DFT results

Formula	Space group	Functional	Result
Cs4TeO5	I4	HSE06 with spin-orbit coupling	conduction-band-edge spin splitting calculated with HSE06 0.000 meV; HSE06 band gap including spin-orbit coupling 3.41 eV; spin splitting at the top of the valence band with the HSE06 hybrid functional 0.000 meV; HSE06 Rashba coefficient αR at the CBM 0.01 eV Å; VBM Rashba splitting coefficient calculated with HSE06 0.00 eV Å; Eg^dir − Eg (HSE06+SOC) 0.00 eV
RbZn2AsTe	P3m1	HSE06 with spin-orbit coupling	conduction-band-edge spin splitting calculated with HSE06 0.000 meV; HSE06 band gap including spin-orbit coupling 1.16 eV; spin splitting at the top of the valence band with the HSE06 hybrid functional 0.000 meV; HSE06 Rashba coefficient αR at the CBM 0.05 eV Å; VBM Rashba splitting coefficient calculated with HSE06 0.00 eV Å; Eg^dir − Eg (HSE06+SOC) 0.00 eV
zinc hydroxide (Zn(OH)2)	P2_12_12_1	HSE06 with spin-orbit coupling	conduction-band-edge spin splitting calculated with HSE06 0.000 meV; HSE06 band gap including spin-orbit coupling 4.93 eV; spin splitting at the top of the valence band with the HSE06 hybrid functional 0.000 meV; HSE06 Rashba coefficient αR at the CBM 0.00 eV Å; VBM Rashba splitting coefficient calculated with HSE06 0.01 eV Å; Eg^dir − Eg (HSE06+SOC) 0.00 eV
TaSbBrF7	P1	HSE06 with spin-orbit coupling	conduction-band-edge spin splitting calculated with HSE06 206 meV; HSE06 band gap including spin-orbit coupling 4.74 eV; spin splitting at the top of the valence band with the HSE06 hybrid functional 176 meV; Eg^dir − Eg (HSE06+SOC) 0.01 eV; ΔE_valley (VBM, HSE06) 176 meV
LiW2N4H3	R3m	HSE06 with spin-orbit coupling	conduction-band-edge spin splitting calculated with HSE06 37 meV; HSE06 band gap including spin-orbit coupling 1.33 eV; spin splitting at the top of the valence band with the HSE06 hybrid functional 482 meV; Eg^dir − Eg (HSE06+SOC) 0.25 eV; ΔE_valley (VBM, HSE06) 482 meV
Ba2H2ICl	P4mm	HSE06 with spin-orbit coupling	conduction-band-edge spin splitting calculated with HSE06 0.000 meV; HSE06 band gap including spin-orbit coupling 4.16 eV; fraction of the valence-band-edge spin texture along a single axis (HSE06) 50 %; spin splitting at the top of the valence band with the HSE06 hybrid functional 29 meV; HSE06 Rashba coefficient αR at the CBM 0.01 eV Å; VBM Rashba splitting coefficient calculated with HSE06 0.23 eV Å
AgBiHgBr6	R3	HSE06 with spin-orbit coupling	conduction-band-edge spin splitting calculated with HSE06 242 meV; HSE06 band gap including spin-orbit coupling 2.83 eV; spin splitting at the top of the valence band with the HSE06 hybrid functional 49 meV; Eg^dir − Eg (HSE06+SOC) 0.06 eV; ΔE_valley (VBM, HSE06) 49 meV